Simulation summary

At the r²SCAN ΔSCF on r²SCAN+rVV10 geometries level, an N atom (in a molecule with no bond to the surface; bonded to 2 C and Si) of intact adsorbed SiMe2(NMe2)2 on α-cristobalite SiO2(101) with 4.9 single silanols per nm² (coverage 0.61 per nm²) (remark: its lab check passed, but had no case like this) shows a N 1s core ionization energy (relative to the vacuum level of the surface with no adsorbate, calibrated using one experimental peak) of 403.93 eV.
At the r²SCAN+rVV10 level, polar orthorhombic (Pca21) HfO2 with In on 6.25% of the cation sites and Nb on 6.25% of the cation sites (stress-free, one quasi-random Hf28In2Nb2O64 cell, uniform polarization reversal through the tetragonal structure) (remark: the tetragonal structure is distorted) shows a V‡ per cation site of 33.37 Å^3 and a calculated E_gap (at the transition state) of 3.63 eV.
According to r²SCAN ΔSCF on r²SCAN+rVV10 geometries, a C atom (in C4F6; bonded to 2 C and F; one of 2 alike) of reacted hexafluorobutadiene (inserted into a surface Ge-Si bond) on Si0.5Ge0.5(100)-(2×1), with one H on each dimer atom (coverage 0.82 per nm²) (remark: its lab check passed, but had no case like this; one random arrangement of the alloy; other products may be lower; less sure, as electrons probably drifted into a level that the hole pulls down) has a C 1s core ionization energy (relative to the vacuum level of the surface with no adsorbate, calibrated using one experimental peak) of 291.85 eV.
According to r²SCAN+rVV10, polar orthorhombic (Pca21) ZrO2 with Y on 6.25% of the cation sites and Ta on 6.25% of the cation sites (stress-free, one quasi-random Zr28Y2Ta2O64 cell, uniform polarization reversal with oxygen crossing the cation planes, through Pbcm) has an anion switching displacement relative to the cations (mean) of 0.702 Å and an anion effective charge Z_eff averaged over its displacement of -2.02 e.
At the r²SCAN+rVV10 level, a (100)-oriented freestanding β-Ga₂O₃ (C2/m) film 6 cation layers thick (orientation referred to a 12.2 Å × 3.0 Å × 5.8 Å cell, in-plane strain ε_xx = ε_yy = -2%, uncovered faces) (remark: not checked against measurements) shows a normal stress along the film's 2.98 Å in-plane cell edge for bulk material under identical strain (compression negative) of -6.04 GPa, a σ_yy of the identically strained bulk (in-plane y ⊥ 2.98 Å lattice vector, tensile > 0) of -4.68 GPa, a magnitude of the in-plane shear stress along the 2.98 Å cell edge in the bulk crystal at the same strain of 0.00 GPa, a tensile (+) or compressive (−) surface stress along the cell's 2.98 Å axis of 3.04 N/m, a surface stress in the in-plane direction orthogonal to the 2.98 Å edge of the surface cell (positive values tensile) of 0.94 N/m and a magnitude of the surface stress f_xy (x along the 2.98 Å cell edge) of 0.00 N/m.
According to rev-vdW-DF2, the reaction CH3CO* → CH2CO* + H* on Ir(111) (remark: not checked against measurements) has a surface reaction energy ΔE, each adsorbate in its own cell of 0.23 eV.
At the r²SCAN+rVV10 level, the reaction Si-Si + HF → Si-F + H-Si of one molecule with one Si-Si bond in amorphous SiO_x (x = 1.75) in a supercell of composition Si₄₀O₇₀ (at one 2.37 Å bond picked for a low transition state, with the attacked Si bonded to 3 O and 1 Si, and the leaving Si to 3 O and 1 Si at angles of 107°, 110° and 112° to the bond, in the product) (remark: the glass is a bond-switching model) shows a net charge on the attacked Si by Bader partitioning of 3.28 e, a Bader charge of the leaving silicon of 3.13 e, a Bader charge q of the F from the incoming molecule of -0.86 e and a net Bader charge on the transferring H of -0.67 e.
According to HSE06-D3(BJ)//r²SCAN+rVV10, the etch step (*Si)2(*SiF)Si• + F2(g) → (*Si)2(*SiF)SiF + F(g) (the dangling bond taking F from F2) on Si(100)-(2×1):F with one F on each dimer atom (surface unit cell of 1.18 nm²) (remark: this method missed its lab check on barriers; no saddle was found; other bonds change too; semilocal DFT tends to lower or remove radicals' barriers; the path was followed in a higher electronic state) has an overall activation barrier including product desorption (maximum energy increase from any state to a subsequent one) of 3.48 eV.
According to vdW-DF2, SiMe3(OH) adsorbed on bare Mo(110) (molecular adsorbate, areal density 0.89 nm⁻²) has a shortest adsorbate–surface O–Mo distance of 2.35 Å.
At the r²SCAN with semicore states level, an O atom (bonded to 3 Ga at 1.83 to 2.03 Å) in amorphous gallium zinc oxide with an atomic Ga:Zn ratio of 2:1 (defect-free, melt-quenched sample 2) (remark: such values missed their lab check; a learned potential made the glass) shows a C_Q (e²qQ/h) of ¹⁷O of 6.07 MHz.
According to r²SCAN with HSE06 band edges, a B atom occupying an Al lattice site (B_Al) in ordered In₀.₁₂₅Al₀.₈₇₅N (#8) (chemically ordered alloy, 4b site, 4 N neighbors, mean bond length 1.89 Å) has a ZPL (e⁻ capture at q = +1) of 3.55 eV, a Franck–Condon shift for electron capture at charge +1 of 0.90 eV, an average phonon energy for electron capture in charge state +1 of 72 meV, a Huang–Rhys factor S (lower bound, electron capture, q = +1) of 12.5, a classical electron capture barrier for charge state +1 of 1.95 eV and a PL FWHM (300 K, electron capture, initial charge +1) of 0.64 eV.
According to vdW-DF2, Cr(CO)₆ on clean NiAl(110) (coverage 1.08 per nm², reacted: split into CrC5O5 (on Al and Ni) and CO (on Ni), 1 Cr-C and 1 C-O bonds opened and 1 Cr-O bond formed) (remark: the same calculation in r2SCAN+rVV10 missed its lab check; other products may be lower) has an E_ads for reactive adsorption from the gas phase (negative if exothermic) of -0.41 eV.
At the HSE06 on r²SCAN geometries level, the antiphase boundary on (110) in BAs (#216) (after in-plane rigid-body translation from the ideal configuration) (remark: not checked against measurements) shows a fault energy per unit area of 332 mJ/m².
At the r²SCAN+rVV10 level, SF₆ on bare C-type (bixbyite) In₂O₃(111) (molecular adsorbate, areal density 0.56 nm⁻²) shows a total Bader charge summed over the adsorbate atoms, net of nuclear charge of -0.04 e and a ΔE_vac on adsorption of -0.25 eV.
At the PBEsol (partly with r²SCAN force constants) + T-matrix and Boltzmann transport level, a Zn atom occupying a Si lattice site (Zn_Si) in 4H-SiC (polytype 4H, site Si_h, q = -2, carrier scattering excluded, direction-averaged) (remark: the same calculation in r2SCAN missed its lab check on dopants that give free carriers; the defect's scattering is probably a little low; from a small supercell, whose images affect the defect strongly) shows a phononic thermal conductivity at 300 K with 1 × 10¹⁷ defects per cubic centimeter of 423 W/(m·K), a 300 K lattice thermal conductivity at a defect density of 1E18 cm-3 of 404 W/(m·K), a phonon contribution to the thermal conductivity at 300 K with 1 × 10¹⁹ defects per cm³ of 329 W/(m·K), a k_ph (300 K, defect conc. 1e20 cm⁻³) of 192 W/(m·K) and a 300 K lattice thermal conductivity at a defect density of 1E21 cm-3 of 85.7 W/(m·K).
According to harmonic transition-state theory on rev-vdW-DF2, CH₃CCH(a) → CH₃CC(a) + H(a) on the Si-terminated (112) face of the tetragonal polymorph of MoSi₂ (remark: this method missed its lab check on barriers; the surface itself rearranges) has a log10(k_rev/s⁻¹) at 300 °C, per site at unit coverages of 2.8.
According to r²SCAN on r²SCAN+rVV10 geometries, one HCl molecule in hydrogenated a-SiC containing 42 atom % H (Si₄₀C₄₄H₆₀ supercell) (at the critical doorway of a single cell, a ring made of 9 Si and 9 C, centred 1.59 Å from the nearest atom in the unperturbed glass structure, closest approach (H–H) of 1.17 Å) (remark: not checked against measurements; the glass is a bond-switching model; for the intact gas, which may also react with the glass; a lower path may be missing) has an activation energy for permeation, from the gas phase to the top of the easiest path through the glass of 2.95 eV and a migration barrier from the lowest-energy site to the highest saddle point on the most favorable path through the glass of 2.82 eV.
At the PBEsol (partly with r²SCAN force constants) + T-matrix and Boltzmann transport level, a vacancy on N's site in wurtzite InN (P63mc) (charge +3, no free-carrier scattering, averaged over directions) (remark: the same calculation in r2SCAN missed its lab check on dopants that give free carriers; the defect's scattering is probably a little low; the host's gap nearly or wholly closes in this functional; a lower structure may have been missed; this charge state may not be the stable one) shows a phononic thermal conductivity at 300 K with 1 × 10¹⁷ defects per cubic centimeter of 111 W/(m·K), a 300 K lattice thermal conductivity at a defect density of 1E18 cm-3 of 107 W/(m·K), a phonon contribution to the thermal conductivity at 300 K with 1 × 10¹⁹ defects per cm³ of 83.4 W/(m·K), a k_ph (300 K, defect conc. 1e20 cm⁻³) of 38.0 W/(m·K) and a 300 K lattice thermal conductivity at a defect density of 1E21 cm-3 of 11.4 W/(m·K).
According to PBE0-D3(BJ), the gas-phase reaction B(OEt)3 + NH3 → B(NH2)(OEt)2 + EtOH (remark: not checked against measurements) has a reaction enthalpy at 298 K of 33.4 kJ/mol and a reaction entropy at 298 K and 1 bar of 40 J/(mol K).
According to r²SCAN+rVV10, the removal of one surface atom as RuCl(g) on (2×2)-O/Ru(0001) (1/4 ML O, hcp) with an additional 11.9 Cl nm⁻² adsorbed (surface unit cell of 1.01 nm²) (remark: not checked against measurements; a rebuilt layer, which a real surface needn't reach; an upper bound) has a removal energy at the easiest site found, with any ligands taken from the surface of 5.29 eV.
According to rev-vdW-DF2, the band of the Mo-O stretch of O bonded to Mo (one mode per cell) at the reacting site after the step O-H* + MoO2Cl2 → O-MoO2Cl* + HCl on hydroxylated wurtzite ZnO(0001) slab carrying 5.6 bridging OH groups per square nanometer (1.1 nm² supercell) (remark: the slab has an unscreened polarization field; the product may have lower forms) has a mean bond distance of the stretching bonds of 1.702 Å.
At the r2SCAN meta-GGA level, a Ga atom (bonded to 5 O; 3.58 Å from the defect) at interstitial H (charge +1; as a hydroxyl; nearest metals Ga at 2.4 Å, Ga at 2.5 Å, In at 2.6 Å, In at 2.9 Å and In at 3.1 Å) in amorphous In-Ga oxide (In:Ga = 1:2) (remark: not checked against measurements; a learned potential made the glass; without the cell's charged background, about 0.2 eV higher per unit of positive charge; with the core hole its sign may differ) shows an initial-state Ga 1s binding energy relative to the average for gallium in the defect-free film of 0.04 eV and a Ga 1s binding energy shift in the initial-state approximation, relative to the same atom without the defect of -0.07 eV.
According to RPBE, pseudomorphic Pd on Ru(0001) (remark: the same calculation in r2SCAN+rVV10 missed its lab check on wetting) has a binding energy per atom of the first monolayer relative to free atoms (positive = bound) of 3.57 eV and an energy change per atom on swapping the first monolayer with the substrate's outermost layer of 1.01 eV.
According to LAK + Boltzmann transport with a constant relaxation time, Pt7Cu (Fm-3m) (r2SCAN structure) (remark: the same calculation in r2SCAN missed its lab check on Hall coefficients for a constant mean free path; the mean Hall coefficient's sign depends on the scattering that is assumed) has an ordinary R_H at 295 K (low-field limit, negative if electron-like) of -0.794 ×10⁻¹⁰ m³/C.